Compound; Space group; System; Functional; Remark; ΔH_sol at saturation [eV]; Volume change of the host lattice [Å³ per solute atom]
C15 LaNi2; Fd-3m; dilute Cu solute; DFT (r2SCAN); it replaces La; 0.13; -9.0